First-principles data

| formula | space group | functional | remark | bulk over shear modulus | longitudinal sound speed [km/s] | transverse sound speed [km/s] | mean sound speed [km/s] | Debye temperature [K] | minimum lattice thermal conductivity [W/(m K)] |
|---|---|---|---|---|---|---|---|---|---|
| monoclinic intermetallic La8PtSn2 | C2/m | r2SCAN | metallic, and in good metals electrons carry most of the heat | 3.04 | 2.84 | 1.36 | 1.53 | 142 | 0.30 |